First-principles data

BaSrCa2S4 (Cmmm); PBEsol; static dielectric constant 16.9
GaAlB3N5 (R3m), (0001) biaxial strain, ε∥ = +1.5%, ε⊥ = 0; r2SCAN; static dielectric constant 10.5
BeCd2S2Se (Imm2); PBEsol (remark: doubtful); static dielectric constant 10.0
GaAl4N5 (Imm2); PBEsol; static dielectric constant 8.9